DFT results

compound	symmetry	theory	remark	formation energy referenced to the R3 phases of HfV₂MoO₆ and HfNb₂MoO₆ [meV per atom]
rhombohedral HfMoNbO₆V	R3, rhombohedral	PBEsol	doubtful: the cell and its end members may not have kept one structure	23.67